DFT results

With r2SCAN on HSE06 geometries, we obtain for a Na atom occupying an In lattice site (Na_In) in cubic In2O3 (charge -1, spin 1/2, on the In site with 6 O at a mean 2.18 Å, about C1 symmetry, nucleus: In with 6 O at 2.12 to 2.22 Å, 2.16 Å from the atom with the most spin) (remark: this charge is never the stable one) a quadrupolar coupling constant CQ of ¹¹⁵In of -90.9 MHz and a net unpaired spin inside the atomic Voronoi polyhedron of -0.008 electrons. With DD-PBE0 on HSE06 geometries, we obtain for the Hf–vacancy complex (Hf_In–V_In) in InGaZnO4 [P2/m, No. 10] (Ga and Zn ordered in rows, charge -1, spin 1/2, on the In site with 6 O at a mean 2.19 Å and the In site with 6 O at a mean 2.19 Å, about C1 symmetry, nucleus: In with 6 O at 2.14 to 2.22 Å, 5.07 Å from the atom with the most spin) (remark: the sign means little, as η is near 1) a quadrupolar coupling constant CQ of ¹¹⁵In of 157 MHz.